Calculations on Zn2SnO4 (P4122) with substitutional H_O on 1.56% of O sites, 7.7×10²⁰ /cm³ (periodic array of neutral dopants, site beside 3 Zn and 1 Sn, at the undoped r2SCAN lattice, site symmetry 1, no SOC) with TASK on r2SCAN geometries (remark: the same calculation in HSE06 missed its lab check) yield a theoretical ΔE_g on doping (host-like band edges) of 0.090 eV.

With TASK on r2SCAN geometries, we obtain for AlSb (F-43m) with 6.25% of the Sb atoms replaced by Te (1.1×10²¹ cm⁻³) (regular array of uncharged dopant atoms, r2SCAN+rVV10-optimized cell of the undoped host, spin-orbit effects omitted) (remark: the same calculation in HSE06 missed its lab check) a theoretical ΔE_g on doping (host-like band edges) of -0.035 eV.

With TASK on r2SCAN geometries, we obtain for cubic SrTiO3 (Pm-3m) doped with Si on 6.25% of the Ti sites (1.0×10²¹ cm⁻³) (periodic charge-neutral doping, pristine r2SCAN lattice constants, SOC not included) (remark: the same calculation in HSE06 missed its lab check) a theoretical ΔE_g on doping (host-like band edges) of -0.043 eV.

With LAK on r2SCAN geometries, we obtain for BAs (F-43m) with Si on 1.56% of the As sites (5.7×10²⁰ cm⁻³) (periodic array of neutral dopants, at the undoped r2SCAN lattice, no spin-orbit coupling) (remark: the same calculation in HSE06 missed its lab check) a theoretical ΔE_g on doping (host-like band edges) of -0.041 eV.

Calculations on Zn2SnO4 (P4122):F_O 3.12%, 1.5×10²¹ cm⁻³ (periodic array of neutral dopants, site beside 3 Zn and 1 Sn, at the undoped r2SCAN lattice, site symmetry 1, no SOC) with HSE06 on r2SCAN geometries (remark: this method missed its lab check; another form is close in energy, and other methods may prefer it) yield a theoretical ΔE_g on doping (host-like band edges) of -0.218 eV.

With HSE06 on r2SCAN geometries, we obtain for AlP (F-43m) with 6.25% of the Al atoms replaced by Ge (1.5×10²¹ cm⁻³) (periodic charge-neutral doping, pristine r2SCAN lattice constants, SOC not included) (remark: this method missed its lab check) a theoretical ΔE_g on doping (host-like band edges) of -0.026 eV.

With TASK on r2SCAN geometries, we obtain for I_Se-doped wurtzite CdSe (P63mc, 6.25% of Se sites, 1.1×10²¹ cm⁻³) (regular array of uncharged dopant atoms, r2SCAN+rVV10-optimized cell of the undoped host, spin-orbit effects omitted) (remark: the same calculation in HSE06 missed its lab check) a theoretical ΔE_g on doping (host-like band edges) of -0.072 eV.

With HSE06 on r2SCAN geometries, we obtain for F-43m InP containing 6.1×10²⁰ cm⁻³ of Hg_In defects (3.12% of In sites) (regular array of uncharged dopant atoms, r2SCAN+rVV10-optimized cell of the undoped host, spin-orbit effects omitted) (remark: this method missed its lab check) a theoretical ΔE_g on doping (host-like band edges) of -0.098 eV.

With LAK on r2SCAN geometries, we obtain for R-3c α-Ga2O3 with 1.56% Si_Ga (Si concentration 6.5×10²⁰ cm⁻³) (periodic charge-neutral doping, pristine r2SCAN lattice constants, SOC not included) (remark: the same calculation in HSE06 missed its lab check) a theoretical ΔE_g on doping (host-like band edges) of -0.033 eV.

Calculations on Zn2SnO4 (P4122):Ti_Sn 12.5%, 1.5×10²¹ cm⁻³ (periodic charge-neutral doping, pristine r2SCAN lattice constants, SOC not included) with r2SCAN (remark: the same calculation in HSE06 missed its lab check; other states lie between the host-like edges) yield a theoretical ΔE_g on doping (host-like band edges) of 0.169 eV.

Calculations on InGaZnO4:B (R3m) at a doping concentration of 7.7×10²⁰ cm⁻³ (6.25% of Zn replaced) (periodically doped crystal, Ga and Zn segregated by layer, neutral dopants in a C_s configuration, cell held at the pristine r2SCAN size and shape, no spin-orbit interaction) with TASK on r2SCAN geometries (remark: the same calculation in HSE06 missed its lab check; another form is close in energy, and other methods may prefer it) yield a theoretical ΔE_g on doping (host-like band edges) of -0.049 eV.

Calculations on 3C-SiC (F-43m) with Mg on 1.56% of the C sites (7.6×10²⁰ cm⁻³) (periodic array of neutral dopants, at the undoped r2SCAN lattice, site symmetry 3m, no spin-orbit coupling) with TASK on r2SCAN geometries (remark: not checked against measurements; another form is close in energy, and other methods may prefer it; other states lie between the host-like edges) yield a theoretical ΔE_g on doping (host-like band edges) of 0.079 eV.

With TASK on r2SCAN geometries, we obtain for Zn2SnO4 (P4122):Sb_Zn 12.5%, 3.1×10²¹ cm⁻³ (neutral dopant in a periodic supercell, site coordinated by 4 O, undoped r2SCAN lattice parameters, site symmetry 2, without SOC) (remark: the same calculation in HSE06 missed its lab check) a theoretical ΔE_g on doping (host-like band edges) of 0.582 eV.

Calculations on F-43m GaSb containing 5.5×10²⁰ cm⁻³ of Ge_Sb defects (3.12% of Sb sites) (regular array of uncharged dopant atoms, r2SCAN+rVV10-optimized cell of the undoped host, spin-orbit effects omitted) with r2SCAN (remark: the same calculation in HSE06 missed its lab check) yield a theoretical ΔE_g on doping (host-like band edges) of -0.033 eV.

Calculations on cubic SrTiO3 (Pm-3m) doped with Hf on 12.5% of the Ti sites (2.1×10²¹ cm⁻³) (periodic charge-neutral doping, pristine r2SCAN lattice constants, SOC not included) with r2SCAN (remark: the same calculation in HSE06 missed its lab check; forms that distort the whole host were lower) yield a theoretical ΔE_g on doping (host-like band edges) of 0.102 eV.

With HSE06 on r2SCAN geometries, we obtain for Zr-substituted α-Ga2O3 (R-3c) ([Zr] = 1.3×10²¹ cm⁻³, 3.12% of Ga sites) (periodic charge-neutral doping, pristine r2SCAN lattice constants, SOC not included) (remark: this method missed its lab check) a theoretical ΔE_g on doping (host-like band edges) of 0.007 eV.

With LAK on r2SCAN geometries, we obtain for ZnO (P63mc) with V on 6.25% of the Zn sites (2.6×10²¹ cm⁻³) (periodic array of neutral dopants, at the undoped r2SCAN lattice, no spin-orbit coupling) (remark: the same calculation in HSE06 missed its lab check) a theoretical ΔE_g on doping (host-like band edges) of 0.046 eV.

Calculations on InGaZnO4 (R3m) with B on 6.25% of the In sites (7.7×10²⁰ cm⁻³) (crystal with Ga and Zn in separate layers, periodic array of neutral dopants, at the undoped r2SCAN lattice, site symmetry 3m, no spin-orbit coupling) with TASK on r2SCAN geometries (remark: the same calculation in HSE06 missed its lab check; another form is close in energy, and other methods may prefer it) yield a theoretical ΔE_g on doping (host-like band edges) of -0.030 eV.

With LAK on r2SCAN geometries, we obtain for F-43m InP containing 6.1×10²⁰ cm⁻³ of Mn_In defects (3.12% of In sites) (dopants neutral and periodically arranged, cell fixed at undoped r2SCAN+rVV10, Wyckoff site symmetry -43m, no SOC) (remark: the same calculation in HSE06 missed its lab check) a theoretical ΔE_g on doping (host-like band edges) of -0.034 eV.

With TASK on r2SCAN geometries, we obtain for SiC (polytype 3C, space group F-43m, dopant Se, C-site dopant occupancy 6.25%, concentration 3.0×10²¹ cm⁻³) (periodic charge-neutral doping, pristine r2SCAN lattice constants, SOC not included) (remark: the same calculation in HSE06 missed its lab check) a theoretical ΔE_g on doping (host-like band edges) of -0.268 eV.

Calculations on F-43m ZnTe containing 5.6×10²⁰ cm⁻³ of Br_Te defects (3.12% of Te sites) (regular array of uncharged dopant atoms, r2SCAN+rVV10-optimized cell of the undoped host, spin-orbit effects omitted) with HSE06 on r2SCAN geometries (remark: this method missed its lab check) yield a theoretical ΔE_g on doping (host-like band edges) of -0.171 eV.

With HSE06 on r2SCAN geometries, we obtain for BP (F-43m) with Te on 6.25% of the P sites (2.7×10²¹ cm⁻³) (periodic array of neutral dopants, at the undoped r2SCAN lattice, no spin-orbit coupling) (remark: this method missed its lab check) a theoretical ΔE_g on doping (host-like band edges) of -0.149 eV.

Calculations on substitutionally Al-doped MgZnO2 (Pmc21), Al_Zn on 3.12% of the Zn sites, 6.6×10²⁰ cm⁻³ (ordered alloy, neutral dopants in a periodic supercell, undoped r2SCAN lattice parameters, without SOC) with TASK on r2SCAN geometries (remark: the same calculation in HSE06 missed its lab check) yield a theoretical ΔE_g on doping (host-like band edges) of -0.057 eV.

With HSE06 on r2SCAN geometries, we obtain for Cl-doped MgZnO2 (Pmc2₁), 6.25% Cl_O, 2.6×10²¹ cm⁻³ (ordered alloy, periodic array of neutral dopants, site beside 2 Mg and 2 Zn, at the undoped r2SCAN lattice, site symmetry m, no spin-orbit coupling) (remark: this method missed its lab check; another form is close in energy, and other methods may prefer it) a theoretical ΔE_g on doping (host-like band edges) of -0.086 eV.

Calculations on ZnO (space group P6_3mc) doped with 5.9×10²⁰ cm⁻³ of Bi replacing 1.39% of the Zn atoms (periodic charge-neutral doping, pristine r2SCAN lattice constants, SOC not included) with LAK on r2SCAN geometries (remark: the same calculation in HSE06 missed its lab check) yield a theoretical ΔE_g on doping (host-like band edges) of 0.183 eV.

Calculations on ZnO (space group P6_3mc) doped with 5.9×10²⁰ cm⁻³ of Y replacing 1.39% of the Zn atoms (periodic charge-neutral doping, pristine r2SCAN lattice constants, SOC not included) with TASK on r2SCAN geometries (remark: the same calculation in HSE06 missed its lab check) yield a theoretical ΔE_g on doping (host-like band edges) of 0.005 eV.

Calculations on InP (F-43m) with 6.25% of the In atoms replaced by Tl (1.2×10²¹ cm⁻³) (regular array of uncharged dopant atoms, r2SCAN+rVV10-optimized cell of the undoped host, spin-orbit effects omitted) with TASK on r2SCAN geometries (remark: the same calculation in HSE06 missed its lab check) yield a theoretical ΔE_g on doping (host-like band edges) of -0.173 eV.

Calculations on WSe2 (2H polytype, P63/mmc) containing 6.7×10²⁰ Te atoms per cm³ on 2.08% of its Se lattice sites (bulk layered host at its undoped r2SCAN+rVV10 lattice constants, regularly spaced neutral dopants, without spin-orbit effects) with r2SCAN on r2SCAN+rVV10 geometries (remark: the same calculation in HSE06 missed its lab check) yield a theoretical ΔE_g on doping (host-like band edges) of -0.015 eV.

Calculations on InAlP2 (P-4m2) with C on 3.12% of the P sites (6.8×10²⁰ cm⁻³) (ordered alloy, periodic array of neutral dopants, at the undoped r2SCAN lattice, no spin-orbit coupling) with HSE06 on r2SCAN geometries (remark: this method missed its lab check) yield a theoretical ΔE_g on doping (host-like band edges) of -0.040 eV.

Calculations on cubic BN (F-43m) doped with Sn on 6.25% of the B sites (5.3×10²¹ cm⁻³) (periodic charge-neutral doping, pristine r2SCAN lattice constants, SOC not included) with LAK on r2SCAN geometries (remark: the same calculation in HSE06 missed its lab check) yield a theoretical ΔE_g on doping (host-like band edges) of -0.471 eV.

With TASK on r2SCAN+rVV10 geometries, we obtain for 2H-MoSe2 (P63/mmc) with W on 4.17% of the Mo sites (6.7×10²⁰ cm⁻³) (bulk layered crystal, periodic array of neutral dopants, at the undoped r2SCAN+rVV10 lattice, no spin-orbit coupling) (remark: the same calculation in HSE06 missed its lab check) a theoretical ΔE_g on doping (host-like band edges) of 0.003 eV.

With LAK on r2SCAN geometries, we obtain for Ce-doped rutile GeO₂ (P42/mnm) with 2.08% of the Ge sites substituted (7.5×10²⁰ cm⁻³) (periodic array of neutral dopants, at the undoped r2SCAN lattice, site symmetry mmm, no spin-orbit coupling) (remark: the same calculation in HSE06 missed its lab check; another form is close in energy, and other methods may prefer it; other states lie between the host-like edges) a theoretical ΔE_g on doping (host-like band edges) of 0.130 eV.